DFT results

Within rev-vdW-DF2, adsorbed layer of C atoms on Si-terminated tetragonal WSi2(112) (cell cross-section 1.24 nm^2) (remark: the surface itself rearranges) is found to have a φ (coverage 9.6 nm⁻²) of 4.81 eV and a mean Bader charge per adsorbate at 9.6 per nm² of -2.12 e. A free-standing (111) nanofilm (thickness 1.18 nm) of Al3Sc (scandium trialuminide) (space group #221) (5 atomic planes, ordered array of 3.5 H adatoms per nm² on the upper surface) was studied in RPBE on rescaled r2SCAN geometries (remark: this method missed its lab check on elements' work functions), where its work function Φ averaged over both faces equals 4.06 eV. initially bare TiN(100), after replacing 5.6 N per nm² by 3 F each (0.71 nm² cell) was studied in rev-vdW-DF2//r2SCAN+rVV10 (remark: a rebuilt layer, which a real surface needn't reach), where its surface work function equals 5.55 eV and its work function change relative to the unmodified surface equals 2.36 eV. A free-standing (110) nanofilm (thickness 1.34 nm) of Mo (molybdenum) (space group #229) (6 monolayers) was studied in r2SCAN (remark: this method missed its lab check on elements' work functions), where its WF equals 4.58 eV. epitaxial Pt strained to the in-plane lattice of Al(110) (film thickness 1 ML) was studied in r2SCAN+rVV10 (remark: the first layer mixes with or tears the substrate; includes a change of the substrate itself), where its workfunction equals 4.11 eV, its minimum first-layer–substrate Al distance equals 2.49 Å, its Bader atomic charge averaged over the first layer equals -2.82 e, its abs(m_s) per atom in the topmost layer, Hirshfeld partitioning equals 0.00 μB and its ε_d − E_F (top layer) equals -3.90 eV. adsorbed NH3 on the (0001) surface of cobalt (cell cross-section 0.85 nm^2) was studied in rev-vdW-DF2, where its φ (coverage 4.7 nm⁻²) equals 2.73 eV, its mean Bader charge per adsorbate at 4.7 per nm² equals -0.01 e, its φ (coverage 5.9 nm⁻²) equals 2.59 eV and its mean Bader charge per adsorbate at 5.9 per nm² equals -0.03 e. adsorbed N(CH3)2 on the (110) surface of tungsten (cell cross-section 1.14 nm^2) was studied in rev-vdW-DF2, where its φ (coverage 0.9 nm⁻²) equals 4.37 eV, its mean Bader charge per adsorbate at 0.9 per nm² equals -0.52 e, its φ (coverage 1.8 nm⁻²) equals 3.88 eV, its mean Bader charge per adsorbate at 1.8 per nm² equals -0.55 e, its φ (coverage 2.6 nm⁻²) equals 3.53 eV and its mean Bader charge per adsorbate at 2.6 per nm² equals -0.57 e. Within rev-vdW-DF2, adsorbed layer of I atoms on Si-terminated tetragonal MoSi2(112) (cell cross-section 1.24 nm^2) (remark: the surface itself rearranges) is found to have a φ (coverage 8.1 nm⁻²) of 4.94 eV, a mean Bader charge per adsorbate at 8.1 per nm² of -0.34 e, a φ (coverage 8.9 nm⁻²) of 4.92 eV, a mean Bader charge per adsorbate at 8.9 per nm² of -0.32 e, a φ (coverage 9.7 nm⁻²) of 4.74 eV and a mean Bader charge per adsorbate at 9.7 per nm² of -0.32 e. An unsupported nanowire of diameter 0.42 nm with its axis along [110], made of NbP (niobium phosphide) (space group #109) (4 atoms per unit cell, composition Nb2P2) was studied in RPBE on rescaled r2SCAN geometries (remark: this method missed its lab check on elements' work functions; the relaxation wasn't fully converged), where its WF equals 4.28 eV. Within r2SCAN+rVV10, epitaxial W strained to the in-plane lattice of Ti(0001) (2-monolayer film) (remark: the slab's magnetism may be an artefact) is found to have a workfunction of 4.60 eV, a minimum first-layer–substrate Ti distance of 2.68 Å, an abs(m_s) per atom in the topmost layer, Hirshfeld partitioning of 0.00 μB and an ε_d − E_F (top layer) of 0.14 eV. Within PBEsol on rescaled r2SCAN geometries, an unsupported nanowire of diameter 1.56 nm with its axis along [111], made of RuAl (ruthenium aluminide) (space group #221) (74 atoms per unit cell, composition Al37Ru37) (remark: this method missed its lab check on elements' work functions) is found to have a WF of 4.74 eV. F adsorbed on clean Cu(111), coverage 9.1 nm⁻² (0.66 nm^2 surface supercell) was studied in r2SCAN+rVV10 (remark: this method missed its lab check on level shifts), where its surface work function equals 6.84 eV and its work function change relative to the unmodified surface equals 1.90 eV.